With HSE06 on r²SCAN geometries, we obtain for an O atom (bonded to 3 Ga; 3.64 Å from the defect) at an O vacancy (charge 0; the missing O was bonded to 3 Ga; nearest metals Ga at 1.5 Å, Ga at 1.9 Å, Ga at 2.2 Å, Ga at 3.1 Å and Zn at 3.4 Å) in amorphous Ga-Zn oxide (Ga:Zn = 2:1) (remark: such values missed their lab check; a learned potential made the glass; includes a lasting rearrangement of the glass) an oxygen-17 quadrupolar coupling C_Q of 6.35 MHz.
Calculations on an O atom (bonded to 3 In at 2.07 to 2.19 Å) in amorphous In-Zn oxide (In:Zn = 1:2) (defect-free, quenched sample 6) with HSE06 on r²SCAN geometries (remark: such values missed their lab check; a learned potential made the glass) yield an oxygen-17 quadrupolar coupling C_Q of 4.92 MHz.
Calculations on an O atom (neighbours Ga at 1.86 Å (which has 3 O), Zn at 1.94 Å (4 O), In at 2.05 Å (6 O); 3.19 Å from the defect) at an O vacancy holding one H (charge -1; as H on metal; the missing O was bonded to 1 Ga and 2 Zn; nearest metals Zn at 1.4 Å, Ga at 1.8 Å, Zn at 2.0 Å, Zn at 3.4 Å and In at 3.6 Å) in amorphous In-Ga-Zn oxide (In:Ga:Zn = 1:1:4) with HSE06 on r²SCAN geometries (remark: such values missed their lab check; a learned potential made the glass; it may ionize in a larger cell; metals trap two of the electrons, and in HSE06 such forms are almost never as stable as charge +1) yield an oxygen-17 quadrupolar coupling C_Q of 5.25 MHz and an asymmetry parameter η of the electric field gradient tensor of 0.87.
Calculations on an O atom (bonded to 2 In and 1 Ga at 1.81 to 2.12 Å) in amorphous indium gallium zinc oxide with an atomic ratio of In:Ga:Zn = 2:3:1 (defect-free, quenched sample 4) with HSE06 on r²SCAN geometries (remark: such values missed their lab check; a learned potential made the glass) yield an oxygen-17 quadrupolar coupling C_Q of 4.71 MHz.
With r2SCAN, we obtain for an O atom (bonded to 3 In and 1 Ga at 1.89 to 2.46 Å) in a-InGaO (In:Ga = 2:1) (defect-free, quenched sample 4) (remark: such values missed their lab check; a learned potential made the glass) an oxygen-17 quadrupolar coupling C_Q of 2.94 MHz and an asymmetry parameter η of the electric field gradient tensor of 0.26.
With LAK on r²SCAN geometries, we obtain for an O atom (bonded to 2 Ga and 1 Zn; 3.64 Å from the defect) at an O vacancy holding one H (charge +1; as H on metal; the missing O was bonded to 1 In, 1 Ga and 1 Zn; nearest metals Zn at 1.8 Å, In at 2.0 Å, Ga at 2.5 Å, Ga at 3.3 Å and In at 3.7 Å) in amorphous InGaZnO4 generated with a cooling rate of 3 K/ps (remark: such values missed their lab check; a learned potential made the glass) an oxygen-17 quadrupolar coupling C_Q of 4.69 MHz.
Calculations on an O atom (bonded to 4 In; 3.95 Å from the defect) at an O vacancy holding one H (charge -1; as H on metal; the missing O was bonded to 2 In and 2 Zn; nearest metals Zn at 2.1 Å, Zn at 2.2 Å, In at 2.5 Å, In at 2.5 Å and In at 3.2 Å) in a-InZnO (In:Zn = 2:1) with LAK on r²SCAN geometries (remark: such values missed their lab check; a learned potential made the glass; the structure isn't a minimum in HSE06; it may ionize in a larger cell; metals trap two of the electrons, and in HSE06 such forms are almost never as stable as charge +1; includes a lasting rearrangement of the glass) yield an oxygen-17 quadrupolar coupling C_Q of 3.44 MHz.
Calculations on an O atom (bonded to 1 In and 2 Ga; 2.92 Å from the defect) at an O vacancy holding one H (charge +1; as H on metal; the missing O was bonded to 3 Ga; nearest metals Ga at 1.9 Å, Ga at 2.1 Å, Ga at 2.4 Å, Ga at 3.4 Å and Ga at 3.6 Å) in a-InGaO (In:Ga = 1:5) with LAK on r²SCAN geometries (remark: such values missed their lab check; a learned potential made the glass; includes a lasting rearrangement of the glass) yield an oxygen-17 quadrupolar coupling C_Q of 5.42 MHz.
With r2SCAN, we obtain for an O atom (bonded to 1 In and 2 Ga at 1.83 to 2.49 Å) in a-InGaO (In:Ga = 3:1) (defect-free, quenched sample 7) (remark: such values missed their lab check; a learned potential made the glass) an oxygen-17 quadrupolar coupling C_Q of 5.54 MHz and an asymmetry parameter η of the electric field gradient tensor of 0.78.
Calculations on an O atom (bonded to 2 In and 1 Zn; 2.73 Å from the defect) at interstitial H (charge -1; as H on metal; nearest metals In at 1.9 Å, In at 2.5 Å, In at 2.5 Å, Zn at 2.5 Å and Ga at 2.7 Å) in amorphous indium gallium zinc oxide with an atomic ratio of In:Ga:Zn = 2:1:3 with r2SCAN (remark: such values missed their lab check; a learned potential made the glass; usually not the lowest form at this charge) yield an oxygen-17 quadrupolar coupling C_Q of 4.70 MHz and an asymmetry parameter η of the electric field gradient tensor of 0.18.
Calculations on an O atom (bonded to 1 Ga and 2 Zn; to 2 Ga and 1 Zn without the defect; 3.49 Å from the defect) at interstitial H (charge +1; as a hydroxyl; nearest metals Ga at 2.5 Å, Zn at 2.6 Å, Ga at 2.7 Å, In at 2.7 Å and In at 2.8 Å) in amorphous In-Ga-Zn oxide (In:Ga:Zn = 1:1:2) with r2SCAN (remark: such values missed their lab check; a learned potential made the glass; includes a lasting rearrangement of the glass) yield an oxygen-17 quadrupolar coupling C_Q of 5.33 MHz and an asymmetry parameter η of the electric field gradient tensor of 0.28.
Calculations on an O atom (bonded to 4 In; 2.88 Å from the defect) at interstitial H (charge -1; as H on metal; nearest metals In at 1.7 Å, In at 1.8 Å, In at 2.7 Å, Zn at 3.4 Å and Zn at 3.6 Å) in a-InZnO (In:Zn = 5:1) with HSE06 on r²SCAN geometries (remark: such values missed their lab check; a learned potential made the glass; usually not the lowest form at this charge) yield an oxygen-17 quadrupolar coupling C_Q of 2.01 MHz.